## bare W(110), reaction Hf(NMe2)4 → Hf(NMe2)3* + NMe2* (Hf(NMe2)4 = tetrakis(dimethylamido)hafnium) at a full inhibitor layer of acetylacetone (enol) (bound by Hacac → C5H7O2* + ½ H2; 2.7 per nm²), 1.48 nm² cell
r2SCAN+rVV10 results
remark: an unconfirmed saddle; the inhibitors move aside, over an unknown barrier
Bader net atomic charge of the reacting W at the saddle point: 0.56 e
Bader net atomic charge of the reacting Hf at the saddle point: 2.47 e
Bader net atomic charge of the reacting N at the saddle point: -1.14 e